First-principles data

According to HSE06 (partly with r2SCAN force constants) + T-matrix and Boltzmann transport, Ir_Zn in rhombohedral ZnInGaO4 [R3m, no. 160] (ordered model, q = +3, n_def = 1×10²⁰ cm⁻³, T = 300 K, BTE-RTA without phonon-carrier scattering) (remark: the same calculation in r2SCAN missed its lab check on dopants that give free carriers; the defect's scattering is probably a little low; the real, disordered material conducts heat much less well) has a phonon frequency (below which 50% of the heat is carried) of 1.3 THz and a phonon mean free path (below which 50% of the heat is carried) of 250 nm.

At the HSE06 (partly with r2SCAN force constants) + T-matrix and Boltzmann transport level, Cr_Ga in alpha-Ga2O3 (charge q = 0, 2S = 3, n_def = 1×10²⁰ cm⁻³, T = 300 K, BTE-RTA) (remark: the same calculation in r2SCAN missed its lab check; leaves out scattering by the defect's spin or reorientation) shows a phonon frequency (below which 50% of the heat is carried) of 2.6 THz and a phonon mean free path (below which 50% of the heat is carried) of 60 nm.